Computed values

formula & symmetry & functional & stiffness coefficient c$_{11}$ [GPa] & stiffness coefficient c$_{12}$ [GPa] & stiffness coefficient c$_{13}$ [GPa] & stiffness coefficient c$_{33}$ [GPa] & stiffness coefficient c$_{44}$ [GPa] & stiffness coefficient c$_{66}$ [GPa] \\
\hline
CsSrP & P4/nmm & r²SCAN+rVV10 & 41.4 & 7.8 & 15.0 & 37.6 & 4.5 & 18.0 \\